* N on O's site in amorphous Ga-Zn oxide (Ga:Zn = 2:1), at an O site originally bonded to Ga at 1.85 Å, Ga at 2.03 Å, Zn at 2.12 Å, Zn at 2.15 Å: HSE06 (relaxed in HSE06) (remark: a learned potential made the glass; not checked against measurements, and a related check on crystals missed; one site in one model) reaction energy of filling the O vacancy (negative if favourable) (from ½N2, charge 0 when empty and -1 when filled, Fermi level at the conduction band minimum) -0.51 eV, reaction energy of filling the O vacancy (negative if favourable) (from ½N2, charge +2 when empty and -1 when filled, Fermi level at the conduction band minimum) -1.24 eV
* bare Mo(110) surface, reaction CH3S* + H2 → MeSH + H* at a full inhibitor layer of methanethiol (bound by MeSH → CH3S* + ½ H2; 7.8 per nm²), 1.54 nm² cell: RPBE//r2SCAN+rVV10 (remark: r2SCAN+rVV10 missed its lab check on layers' densities and losses) activation barrier (from the adsorbed state) 1.44 eV, transition-state energy (relative to the separated reactants) 1.46 eV, reaction energy (from the separated reactants to the adsorbed products) 1.26 eV, reaction energy (from the separated reactants to the separated products) 0.17 eV, reaction energy (from the separated reactants to the separated products, with the surface annealed) -0.41 eV, desorption energy of the gaseous product -1.10 eV
* fluorinated monoclinic HfO2(-111), with 18.3 F per nm², surface F atom (bonded to 2 Hf; 3.0 Å below the adsorbate-free surface's top heavy atom) beside intact adsorbed acetylacetone (enol), coverage 0.76 per nm²: r2SCAN on r2SCAN+rVV10 geometries (remark: the surface is metastable, as it has a lower form; a bond of the surface opens) Bader charge of F (ground state) -0.76 e, Bader charge of F (with the core hole, counting its charge) -0.03 e
* a-SiN:H ([H] = 20 at.%, cell composition Si$_{44}$N$_{62}$H$_{26}$), one Ne atom: transition-state theory on PBE0-D3(BJ) on r2SCAN+rVV10 geometries (remark: not checked against measurements; the glass is a bond-switching model; uncertain by an order of magnitude or more; a real film may be far more permeable; in some cells the barrier is only a lower bound for its path, or the top is approximate, as no saddle converged) log10 of the permeability in mol/(m s Pa) (dilute gas, 25 °C, median over 5 cells) -35.4, log10 of the permeability in mol/(m s Pa) (dilute gas, 200 °C, median over 5 cells) -27.5, log10 of the permeability in mol/(m s Pa) (dilute gas, 400 °C, median over 5 cells) -23.5
* B_i at the Σ3 (111)[1$\bar{1}$0] STGB in CsCl-type RuAl, 1.62 solute atoms per nm²: DFT-PBEsol (remark: not checked against measurements) segregation energy from the same sort of site in bulk RuAl (negative if bound) (most stable site) -0.25 eV
* bare Ru(0001) surface, reaction Ru(tmm)(CO)3 → Ru(tmm)(CO)2* + CO* (Ru(tmm)(CO)3 = tricarbonyl(trimethylenemethane)ruthenium) at a full inhibitor layer of benzenethiol (bound by PhSH → C6H5* + S* + ½ H2; 1.9 per nm²), less one molecule per cell,, 1.57 nm² cell: optB88-vdW//r2SCAN+rVV10 (remark: not checked against measurements) reaction energy (from the separated reactants to the adsorbed products) -3.34 eV
* β-N$_4$Si$_3$, Ge-on-Si substitution, charge 0: DFT-r2SCAN Bader charge of N (mean over 2 atoms 3.4 Å from the defect's centre) -2.33 e
* amorphous SiO$_2$ bearing 4.1 fluorine atoms per square nanometer, C atom (in C4H8O; bonded to 2 H and 2 C; one of 2 alike) of reacted butanal (inserted into a surface Si-O bond), coverage 0.69 per nm²: r2SCAN ΔSCF on r2SCAN+rVV10 geometries (remark: its lab check passed, but had no case like this; one small patch, and a learned potential made the glass; the surface is metastable, as it has a lower form; other products may be lower) core-level C 1s binding energy (from the vacuum level of the adsorbate-free surface, calibrated to one measured line) 290.35 eV
* initially bare m-ZrO$_2$($\bar{1}$11) after adsorption of 0.8 HCl/nm², 1.33 nm² cell: r2SCAN+rVV10 mean Bader charge before the modification (surface Zr bonded to 1 Cl of the added atoms) 2.65 e, mean Bader charge after the modification (surface Zr bonded to 1 Cl of the added atoms) 2.65 e, mean length of the intact back bonds to O before the modification (surface Zr bonded to 1 Cl of the added atoms) 2.115 Å, mean length of the intact back bonds to O after the modification (surface Zr bonded to 1 Cl of the added atoms) 2.168 Å
* Al substituting for one Ti atom 4.6 Å beneath the Si/Ti-terminated (131) surface of C54 TiSi$_2$, axes a < b < c: r2SCAN+rVV10 on rescaled rev-vdW-DF2 geometries (remark: the same calculation in rev-vdW-DF2 missed its lab check on pure metals) substitution energy (Al taken from solid Al, Ti returned to solid Ti) 2.84 eV
* the gas-phase dissociation BCl2(O2CH) → BCl(O2CH) + Cl: B2GP-PLYP-D3(BJ)//ωB97X-D3(BJ) (remark: not checked against measurements) bond dissociation energy at 0 K 4.38 eV
* Si0.5Ge0.5(100), with OH on each dimer's Si and H on its Ge, on alternate sides of the row, after replacing 0.8 OH per nm² by Cl, reaction OH(surface) + HCl(g) → Cl(surface) + H2O(g), 1.23 nm² cell: HSE06//r2SCAN+rVV10 (remark: r2SCAN+rVV10 missed its lab check on metals; one random arrangement of the alloy) mean reaction energy (from zero up to this coverage) -0.23 eV
* CH$_3$OH* → CH$_3$* + OH* on Ni(111): optB88-vdW//rev-vdW-DF2 (remark: the same calculation in rev-vdW-DF2 missed its lab check) activation barrier from the adsorbed reactant 1.64 eV, energy of the transition state relative to the gas-phase reactant 1.01 eV
* Si dangling bond with two Si and one O back bonds near the interface of Si(001) with a HfO$_2$/SiO$_2$ stack, 0.5 Å into the Si from interface 4, the lower (001) face of Si against SiO2, total charge 0, reaction: Si• + H2O → Si-OH + H: HISS (remark: one path at one site in one model; the released atom ends up bonded, not free; not checked against measurements) reverse barrier 1.79 eV
* Mo monomer on Cu(100) with a quarter of the first-layer atoms replaced by Zn: r2SCAN+rVV10 (remark: the added element's arrangement is assumed) energy change on exchange with a surface atom -0.741 eV
* Pbcn-phase HfO$_2$ with Cd substituting 9.38% of the cations, compensated by O vacancies at 4.69% of O sites, stress-free, one quasi-random Hf29Cd3O61 cell: r2SCAN+rVV10 mean Bader charge of Cd 1.33 e, mean Bader charge of Hf 2.72 e, mean Bader charge of O -1.36 e
* gas-phase dissociation Sb(NMe2)2 → Sb(NMe2) + NMe2: CCSD(T)//ωB97X-D3(BJ) (remark: not checked against measurements; a ground state's spin is unsure) bond dissociation energy at 0 K 2.11 eV
* orthorhombic N$_5$Ta$_3$, Y-on-Ta substitution, on the 4c site with 6 N neighbours at a mean 2.08 Å: r2SCAN with HSE06 band edges (remark: a charge may not be stable; less sure for a partly filled d or f shell) transition level above valence band (+4/+3) 0.18 eV, transition level below conduction band (+4/+3) 2.09 eV, transition level above valence band (+3/+2) 0.36 eV, transition level below conduction band (+3/+2) 1.92 eV
* Ge-I, pair made of a substitutional B atom and an interstitial O atom, at the measured lattice, charge -1: DFT-r2SCAN (remark: such values missed their lab check; one k-point can split like atoms by about 0.3 eV) initial-state Ge 2p binding-energy shift from the perfect crystal (mean over 2 atoms 4.2 Å from the defect's centre) -0.13 eV, initial-state Ge 2p binding-energy shift from the perfect crystal (one atom 4.4 Å from the defect's centre, the lower in value of 2 sorts there) -0.41 eV, initial-state Ge 2p binding-energy shift from the perfect crystal (mean over 2 atoms 4.4 Å from the defect's centre, the higher in value of 2 sorts there) -0.29 eV
* silicon (100)-(2×1) whose dimers each hold one OH and one hydrogen, all OH on the same side of the row, after 2.5 OH per nm² are replaced by fluorine, 1.18 nm² cell: r2SCAN+rVV10 mean Bader charge (added F bonded to 1 Si) -0.88 e, mean F-Si bond length (added F bonded to 1 Si) 1.613 Å
* the gas-phase dissociative ionization e⁻ + Ni(C2H4)(CO) → Ni(CO)⁺ + C2H4 + 2 e⁻: B2GP-PLYP-D3(BJ)//ωB97X-D3(BJ) (remark: not checked against measurements) thermochemical threshold energy at 0 K 10.46 eV
* an O vacancy near the interface of SiO2 on Si(001), 0.0 Å into the Si from interface 1, total charge 0, reaction: Si-Si + H2 → Si-H + H-Si: DFT-HSE06 (remark: one path at one site in one model; not checked against measurements) energy of the transition state relative to the neutral site alone and H2 in the gas 2.35 eV
* NH2 adsorbed on bare α-Al2O3(0001), coverage 0.73 per nm², intact: HSE06-D3//r2SCAN+rVV10 (remark: not checked against measurements) adsorption energy (negative if bound) -1.58 eV
* orthorhombic Ca$_2$Cu (Pnma), r2SCAN structure, axes b < a < c: LAK + Boltzmann transport with a constant relaxation time (remark: the same calculation in r2SCAN missed its lab check on Hall coefficients for a constant mean free path; without dispersion, so weakly bound layers or chains may lie too far apart) ordinary weak-field Hall coefficient at 295 K (negative if electron-like) (field along a) -1.72 ×10⁻¹⁰ m³/C, ordinary weak-field Hall coefficient at 295 K (negative if electron-like) (field along b) 0.491 ×10⁻¹⁰ m³/C, ordinary weak-field Hall coefficient at 295 K (negative if electron-like) (field along c) -0.458 ×10⁻¹⁰ m³/C, ordinary weak-field Hall coefficient at 295 K (negative if electron-like) (averaged over directions) -0.562 ×10⁻¹⁰ m³/C
* unmodified α-MoO$_3$(010) surface, etch step ClF3(g) → ClF2 (on 1 O) + F (on 1 Mo) (ClF3 breaking its Cl-F bond), 1.29 nm² cell: RPBE//r2SCAN+rVV10 (remark: not checked against measurements; the slab may be too thin) activation barrier (from the adsorbed state) 0.55 eV, transition-state energy (relative to the separated reactants) 0.86 eV, reverse barrier 0.02 eV, overall barrier (largest rise from any state to a later one) 0.86 eV
* Si2N2O (Cmc21), N on O's site next to O on N's site, charge -2: DFT-r2SCAN (remark: such values missed their lab check) initial-state O 1s binding-energy shift from the perfect crystal (one atom 0.8 Å from the defect's centre) -3.20 eV, initial-state N 1s binding-energy shift from the perfect crystal (one atom 2.4 Å from the defect's centre) -2.11 eV, initial-state N 1s binding-energy shift from the perfect crystal (one atom 2.5 Å from the defect's centre) -1.50 eV, initial-state N 1s binding-energy shift from the perfect crystal (one atom 2.6 Å from the defect's centre) -1.33 eV, initial-state N 1s binding-energy shift from the perfect crystal (one atom 2.7 Å from the defect's centre) -1.11 eV, initial-state O 1s binding-energy shift from the perfect crystal (one atom 3.0 Å from the defect's centre) -1.77 eV
* gas-phase abstraction Al(CH3CH(CH3)O)(CH3)2 + OH → Al(CH3CH(CH2)O)(CH3)2 + H2O: ωB97X-D3(BJ) activation entropy at 298 K and 1 bar (from separated reactants, doublet path) -176.4 J/(mol K), zero-point contribution to the activation enthalpy (from separated reactants, doublet path) -3.8 kJ/mol
* oxygen vacancy in amorphous In–Zn–O (In:Zn = 2:1), mean over samples: DFT-r2SCAN (remark: a learned potential made the glass; not checked against measurements; the RPA puts such levels lower in energy; some of its traps are shallow in r2SCAN, and may ionise in a larger cell) transition level below conduction band (+2/0, between each charge's most stable site) -0.67 eV
* AlMe3 adsorbed on bare rutile TiO2(110), coverage 0.87 per nm², intact: RPA+rSE@PBEsol//r2SCAN+rVV10 (remark: not checked against measurements; partly dissociated, with a bond stretched by over 18%; depends on the slab's thickness; counts from the monomer, though the vapour can be largely dimers; at best metastable, as a reacted form is lower in r2SCAN+rVV10) adsorption energy (negative if bound) -1.57 eV
* gaseous CoCl2Br, name: bromodichlorocobalt: PBE0-D3(BJ)//ωB97X-D3(BJ) (remark: the triplet is spin-contaminated, so the true gap may differ much) electronic energy of the triplet relative to the quintet 0.68 eV
* encounter complex for gas-phase conversion of CuCl and BH$_3$ into CuH and BH$_2$Cl by ligand exchange, singlet: PBE0-D3(BJ)//ωB97X-D3(BJ) (remark: not checked against measurements) enthalpy at 298 K relative to the separated reactants -112.5 kJ/mol
* chlorine incorporated in place of oxygen in a low-density amorphous InGaZnO$_4$ network (mass density 4.75 g/cm³), at an O site originally bonded to Ga at 1.88 Å, Zn at 2.01 Å, In at 2.26 Å, In at 2.45 Å, Fermi level at the conduction band minimum, against ½Cl2 and ½O2: DFT-HSE06 (remark: a learned potential made the glass; not checked against measurements; one site in one model) formation energy (charge +1) 1.93 eV, formation energy (charge -1) 1.75 eV